4H-carborundum, Mg_Si–B_Si center, minimum-energy configuration at every charge state | DFT-r2SCAN (remark: not checked against measurements) | V_rel (q = -2, EF = VBM): 1.3 Å3 | relaxation volume ΔV_rel of the -2 charge state, Fermi energy at the conduction band edge: 0.6 Å3 | rate of change of the formation energy with equibiaxial tensile strain in (001), charge -2, Fermi level at the top of the valence band: 39 meV/% | dE_f/dε for uniaxial stress ∥ [100] (ε > 0 in tension, q = -2, EF = E_VBM, min. over orientations): -1 meV/% | max. dE_f/dε over orientations (uniaxial stress ∥ [100], tensile ε > 0, q = -2, EF = E_VBM): 24 meV/%
α-aluminum(III) oxide, Y_Al–Ge_Al center, minimum-energy configuration at every charge state | DFT-r2SCAN (remark: not checked against measurements) | V_rel (q = -1, EF = VBM): 24.5 Å3 | relaxation volume ΔV_rel of the -1 charge state, Fermi energy at the conduction band edge: 16.5 Å3 | rate of change of the formation energy with equibiaxial tensile strain in (001), charge -1, Fermi level at the top of the valence band: -913 meV/% | dE_f/dε for uniaxial stress ∥ [100] (ε > 0 in tension, q = -1, EF = E_VBM, min. over orientations): -336 meV/% | max. dE_f/dε over orientations (uniaxial stress ∥ [100], tensile ε > 0, q = -1, EF = E_VBM): -309 meV/%